Calculated properties

## corundum (aluminium oxide), calcium–vacancy complex (Ca_Al–V_O), charge +1, atom: Ca with 7 O at 2.10 to 2.87 Å, part of the defect
r2SCAN ΔSCF results
remark: such values missed their lab check, which had only other elements
core-level Ca 2p binding-energy shift (relative to Ca on Al's site at charge -1): 2.34 eV
initial-state part of the Ca 2p shift (relative to Ca on Al's site at charge -1): 2.59 eV
final-state (screening) part of the Ca 2p shift (relative to Ca on Al's site at charge -1): -0.25 eV

## monoclinic hafnium dioxide, calcium–titanium complex (Ca_Hf–Ti_Hf), charge -2, atom: Ca with 7 O at 2.20 to 2.42 Å, part of the defect
HSE06 ΔSCF on r2SCAN geometries results
remark: such values missed their lab check, which had only other elements
core-level Ca 2p binding-energy shift (relative to Ca on Hf's site at charge -2): 0.26 eV